DFT results

Formula	Symmetry	Case	Theory	Remark	Isotropic component of the ¹⁷⁷Hf hyperfine tensor [MHz]	¹⁷⁷Hf dipolar HFC A$_{dip}$ (A∥ = A$_{iso}$ + 2A_dip) [MHz]
baddeleyite-type HfO$_2$	-	iridium atom occupying a hafnium lattice site, charge -2, spin 1/2, about C1 symmetry, nucleus: Hf with 7 O at 2.04 to 2.21 Å, 3.56 Å from the atom with the most spin	PBEsol on HSE06 geometries	hardly checked against measurements for such a metal; this charge is never the stable one; the isotropic part lacks core polarization	7.42	0.69
beta-Si$_3$N$_4$	P6$_3$/m, hexagonal	hafnium–vacancy complex (Hf$_\text{Si}$–Vac$_\text{N}$), charge 0, spin 1/2, on the N site with 3 Si at a mean 1.73 Å, about Cs symmetry, nucleus: Hf with 4 N at 2.01 to 2.74 Å, part of the defect and with the most spin	HSE06 hybrid DFT	hardly checked against measurements for such a metal; the orbital term is left out, and may be large; the isotropic part lacks core polarization	-5.11	12.7
hafnon (HfSiO$_4$)	-	fluorine–fluorine complex (F$_\text{O}$–F$_\text{O}$), charge +1, spin 1/2, about C2 symmetry, nucleus: Hf with 8 O at 2.11 to 2.27 Å, 3.66 Å from the atom with the most spin, mean of 2 alike	DD-PBE0 on HSE06 geometries	this charge is never the stable one; the isotropic part lacks core polarization	7.17	0.52
AlN	-	hafnium–magnesium complex (Hf$_\text{Al}$–Mg$_\text{Al}$), charge +1, spin 1/2, about Cs symmetry, nucleus: Hf with 5 N at 2.01 to 2.92 Å, part of the defect, 5.03 Å from the atom with the most spin	DD-PBE0 on HSE06 geometries	the isotropic part lacks core polarization	4.88	0.60
alpha-Al$_2$O$_3$	R$\bar{3}$c, rhombohedral	hafnium–vacancy complex (Hf$_\text{Al}$–Vac$_\text{O}$), charge -2, spin 1/2, about C1 symmetry, nucleus: Hf with 5 O at 2.10 to 2.33 Å, part of the defect and with the most spin	HSE06 hybrid DFT	hardly checked against measurements for such a metal; the orbital term is left out, and may be large; the isotropic part lacks core polarization	-8.27	-12.8
ZrHfO$_4$	Pc, monoclinic	gallium–scandium complex (Ga$_\text{Hf}$–Sc$_\text{Hf}$), polar orthorhombic phase, Hf and Zr in alternate (001) planes, charge -1, spin 1/2, about C1 symmetry, nucleus: Hf with 7 O at 2.03 to 2.26 Å, 3.75 Å from the atom with the most spin	HSE06 hybrid DFT	this charge is never the stable one; the isotropic part lacks core polarization	-3.35	0.10